rhombohedral NiBaF₆ (space group R3̄m), +1.5% isotropic strain within the (0001) plane; DFT-PBEsol; calculated E_gap: 1.41 eV
monoclinic C₂N₄O₄S₃ (space group C2/c); DFT (LDA); effective mass of electrons: 3.21 m_e
Ti2SnPtSe8 (space group P2/m); rev-vdW-DF2; electronic DOS in a window of about ±0.4 eV centered on the Fermi energy: 0.397 states/eV per atom
Na3CrO8 (space group I-42m); SevenNet-0+D3(BJ) (machine-learned potential) (remark: without LO-TO splitting); highest optical phonon frequency at Γ: 916 1/cm
hexagonal Nb₃MnSi₂Sn₂ (space group P6̄m2); DFT-PBEsol; volume: 17.8 Å³ per atom
rhombohedral Fe₃MnGe₄ (space group R3); DFT-PBEsol; ΔH_f: -0.20 eV atom⁻¹
orthorhombic ordered Lu₂Si₀.₅Ge₀.₅S (space group Cmmm); DFT-PBEsol; ΔH_f: -1.41 eV atom⁻¹
trigonal SnCdPbS₃ (space group P3m1); PET-OMAD-S (machine-learned potential); Hill shear modulus: 25.93 GPa; Young's modulus E in the Hill approximation: 68.37 GPa; c11: 92.52 GPa; c12: 47.28 GPa; c13: 48.01 GPa; c33: 92.61 GPa